crystal, space group, theory, result
Al12Pt3Cu, "Im-3m, cubic", EAM (force field), shear modulus (Hill average) 47.85 GPa; Young's modulus (Hill average) 128.9 GPa; highest zone-centre vibration of the computed cell 308.4 cm⁻¹; energy of mixing from CuAl3 and PtAl3 in the Pm-3m structure 0.210 meV/atom; Poisson's ratio (Hill average) 0.346; longitudinal speed of sound in a polycrystal 5.557 km/s
Pb2SnLa, "P4/mmm, tetragonal", rev-vdW-DF2, shear modulus (Hill average) 19.63 GPa; Young's modulus (Hill average) 51.88 GPa; highest zone-centre vibration of the computed cell 118.5 cm⁻¹; energy of mixing from LaPb3 and LaSn3 in the Pm-3m structure 2.222 meV/atom; Poisson's ratio (Hill average) 0.321; longitudinal speed of sound in a polycrystal 2.859 km/s
Fe2Ni3, R-3m, EAM (force field), shear modulus (Hill average) 92.91 GPa; Young's modulus (Hill average) 245.8 GPa; Poisson's ratio (Hill average) 0.323; longitudinal speed of sound in a polycrystal 6.291 km/s; transverse speed of sound in a polycrystal 3.218 km/s; elastic Debye temperature 487.8 K
Sn3Ge5, P-43m, GFN1-xTB (tight binding), shear modulus (Hill average) 23.57 GPa; Young's modulus (Hill average) 63.29 GPa; energy of mixing from Sn and Ge in the Fd-3m structure -183.0 meV/atom; Poisson's ratio (Hill average) 0.342; Vickers hardness (empirical estimate) 3.559 GPa; longitudinal speed of sound in a polycrystal 4.226 km/s